Computed values

amorphous oxide with a metal composition of In:Ga:Zn = 10:1:1, In atom (bonded to 5 O; 2.87 Å from the defect) at an O vacancy holding two H (charge +2; as one H on metal and a hydroxyl; the missing O was bonded to 2 In and 1 Ga; nearest metals Ga at 1.8 Å, In at 2.0 Å, In at 2.3 Å, In at 3.2 Å and In at 3.5 Å)
functional: LAK on r²SCAN geometries
remark: such values missed their lab check, which had only other elements; a learned potential made the glass
¹¹⁵In quadrupole coupling C_Q (eQV_zz/h): -253 MHz

amorphous InZnO_x (In/Zn = 1/2), In atom (bonded to 5 O; 3.41 Å from the defect) at interstitial H (charge -1; as H on metal; nearest metals Zn at 1.6 Å, In at 1.8 Å, Zn at 2.3 Å, Zn at 3.3 Å and In at 3.4 Å)
functional: r2SCAN
remark: such values missed their lab check, which had only other elements; a learned potential made the glass; usually not the lowest form at this charge; the sign means little, as η is near 1
¹¹⁵In quadrupole coupling C_Q (eQV_zz/h): -222 MHz
quadrupolar asymmetry parameter ηQ: 0.92